DFT-PBEsol predicts that La4Zn4SiGe3 (C2) has a density of states within about 0.4 eV of the Fermi level of 0.553 states/eV per atom, a shear modulus (Hill average) of 56.25 GPa, a Young's modulus (Hill average) of 136.4 GPa, a Poisson's ratio (Hill average) of 0.212, a longitudinal speed of sound in a polycrystal of 4.811 km/s and a transverse speed of sound in a polycrystal of 2.907 km/s.

vdW-DF3-opt2 predicts that Bi3Ba2Au8P (Pm, #6) has a density of states within about 0.4 eV of the Fermi level of 0.311 states/eV per atom.